Simulation summary

| crystal | symmetry | case | method | remark | γ_surf [J m⁻²] |
|---|---|---|---|---|---|
| La6In2Al | P-62m, hexagonal | (10-10) face, 14.6 Å thick | DFT (LDA) | doubtful: it includes the strain energy of another functional's geometry | 0.94 |
| ordered Hf0.5Ti1.5BiP | P3m1, trigonal | (11-20) face, 9.2 Å thick | BEEF-vdW | doubtful: it includes the strain energy of another functional's geometry | 1.43 |
| La5As4S | I4/mmm, tetragonal | (110) face, 6.1 Å thick | PET-OMat-S (machine-learned potential) | - | 0.56 |
| SmCo2Ge2 | I4/mmm, tetragonal | (101) face, 11.0 Å thick | MACE-MPA-0 (machine-learned potential) | - | 1.59 |
| TaRu2 | I4_1/amd, tetragonal | (001) face, 18.0 Å thick | r²SCAN+SOC | doubtful: it includes the strain energy of another functional's geometry | 2.89 |
| YCu4P2 | P42/mnm | (001) surface, 3.7 Å film | r²SCAN+SOC | doubtful: it includes the strain energy of another functional's geometry | 1.32 |
| CaPdAgSi2 | I-4m2, tetragonal | (100) face, 6.3 Å thick | HSEsol | doubtful: it includes the strain energy of another functional's geometry | 1.26 |
| La2NiSn4 | Amm2, orthorhombic | (010) face, 11.3 Å thick | DFT-r2SCAN | - | 1.10 |